Computed values

According to DFT-LDA, a neutral Cu-on-Sc antisite (next to 3 Cu, 4 Ni and 1 Pd) in Sc4PdNi2Cu [R-3m] (32-atom cell) has an electronic density of states near the Fermi level (within about 0.4 eV) of 0.697 states/eV per atom.